Within DFT-r2SCAN, an In atom (with a share of the trapped electrons; neighbours O at 2.20, 2.25, 2.26 and 2.35 Å; nearest metal Zn at 2.76 Å; 1.75 Å from the defect) at an O vacancy (charge 0; the missing O was bonded to 1 In, 1 Ga and 1 Zn; nearest metals In at 1.8 Å, Zn at 1.9 Å, Ga at 2.3 Å, In at 2.9 Å and In at 3.5 Å) in amorphous InGaZnO4 (remark: not checked against measurements; a learned potential made the glass; with the core hole its sign may differ) is found to have an initial-state ΔBE(In 1s) vs. the In mean in the defect-free film of 0.56 eV and an initial-state In 1s core-level binding energy shift relative to the same atom in the defect-free structure of 0.09 eV.